Calculated properties

Crystal, Case, Theory, Remark, Result
a-SiO2 with OSi(CH3)3 and OH surface densities of 2.1 and 2.1 nm⁻², "band of the rock of CH3 bonded to Si (mixed with the bend of OH bonded to Si; antisymmetric Si-C stretch of CH3 bonded to Si; the highest in wavenumber of 3 such; 11 modes per cell), in-plane cell area of 1.5 nm²", r²SCAN+rVV10, "not checked against measurements; one small patch, and a learned potential made the glass", surface-normal component of the infrared intensity per cell 210 km/mol
melt-quenched amorphous InGaZnO4 (quench rate 270 K/ps), "O atom (bonded to 2 Ga and 1 Zn; 2.39 Å from the defect) at interstitial H (charge -1; as H on metal; nearest metals Ga at 1.8 Å, Zn at 1.8 Å, Zn at 2.0 Å, Ga at 2.7 Å and In at 3.5 Å)", LAK on r²SCAN geometries, such values missed their lab check; a learned potential made the glass; usually not the lowest form at this charge, ¹⁷O NMR quadrupolar coupling parameter C_Q 4.04 MHz